Calculated properties

At the DFT-HSE06 level, TaMoAuAl5 (#25) (ε_biax = +0.5% in the (100) plane) shows a DOS within ~0.2 eV of EF of 0.227 states/eV per atom, a strain energy Es of 0.537 meV/atom and an average in-plane normal stress (+ tensile, − compressive) of 1.038 GPa.
At the DFT-r2SCAN level, Ca2GaSe4 (#14) shows a calculated energy band gap of 1.6 eV.
At the LAK level, Pt2Al3 (#194) (at a pressure of 9 GPa) shows an atomic volume of 16 Å³/atom.
At the BEEF-vdW level, CaZrSO6 (#149) shows a modulus of rigidity (Hill average) of 47.73 GPa, a modulus of elasticity (Hill average) of 124.2 GPa, an elastic tensor component C11 of 248.6 GPa, an elastic tensor component C12 of 134.6 GPa and an elastic tensor component C13 of 40.62 GPa.